r2SCAN predicts that a (001) slab of monoclinic SmNi₃Zn₉ [#12] (spin-paired calculation) has a workfunction of 4.1 eV.
HSE06 predicts that trigonal MgIr₂P₂ [#154] has a calculated bandgap of 0.3 eV.